AcHTe (space group P-6m2) / r2SCAN+rVV10 / electron effective mass mn* (density of states): 0.29 m0 / conduction-band effective DOS at 300 K: 4e+18 cm^-3 / energy difference between the first and second conduction bands: 1.96 eV / effective mass of a hole (m*h): 1.2 m0 / hole DOS effective mass: 4.5 m0 / Nv at 300 K: 2.4e+20 cm^-3
strontium hafnium chloride Sr2HfCl8 (space group C2/m) / r2SCAN+rVV10 / electron effective mass mn* (density of states): 4.8 m0 / conduction-band effective DOS at 300 K: 2.6e+20 cm^-3 / energy difference between the first and second conduction bands: 0.15 eV / effective mass of a hole (m*h): 2.9 m0 / hole DOS effective mass: 3.9 m0 / Nv at 300 K: 1.9e+20 cm^-3
Li6Te2S (space group I4/mmm) / r²SCAN / electron effective mass mn* (density of states): 0.72 m0 / conduction-band effective DOS at 300 K: 1.5e+19 cm^-3 / energy difference between the first and second conduction bands: 0.62 eV / effective mass of a hole (m*h): 0.73 m0 / hole DOS effective mass: 2.5 m0 / Nv at 300 K: 1e+20 cm^-3
C9H13NO4 (space group P21) / r2SCAN+rVV10 / electron effective mass mn* (density of states): 5.4 m0 / conduction-band effective DOS at 300 K: 3.2e+20 cm^-3 / energy difference between the first and second conduction bands: 0.00 eV / effective mass of a hole (m*h): 22 m0 / hole DOS effective mass: 12 m0 / Nv at 300 K: 1e+21 cm^-3
niobium cobalt aluminum antimonide Nb2Co2AlSb (space group I-42d) / r²SCAN / electron effective mass mn* (density of states): 0.72 m0 / conduction-band effective DOS at 300 K: 1.5e+19 cm^-3 / energy difference between the first and second conduction bands: 0.00 eV / effective mass of a hole (m*h): 0.66 m0 / hole DOS effective mass: 1.1 m0 / Nv at 300 K: 3e+19 cm^-3
PbCl2-type ThS2 (space group Pnma) / r²SCAN / electron effective mass mn* (density of states): 0.83 m0 / conduction-band effective DOS at 300 K: 1.9e+19 cm^-3 / energy difference between the first and second conduction bands: 0.62 eV / effective mass of a hole (m*h): 0.69 m0 / hole DOS effective mass: 0.73 m0 / Nv at 300 K: 1.6e+19 cm^-3
PuNa2GeSe4 (space group P2/m) / r2SCAN+rVV10 / electron effective mass mn* (density of states): 13 m0 / conduction-band effective DOS at 300 K: 1.2e+21 cm^-3 / gap to the next-higher conduction band in the same spin channel: 0.00 eV / effective mass of a hole (m*h): 0.90 m0 / hole DOS effective mass: 1.5 m0 / Nv at 300 K: 4.4e+19 cm^-3
thallium selenide Tl2Se5 (space group C2/m) / r2SCAN+rVV10 / electron effective mass mn* (density of states): 0.34 m0 / conduction-band effective DOS at 300 K: 5.1e+18 cm^-3 / energy difference between the first and second conduction bands: 1.14 eV / effective mass of a hole (m*h): 0.41 m0 / hole DOS effective mass: 1.8 m0 / Nv at 300 K: 6.3e+19 cm^-3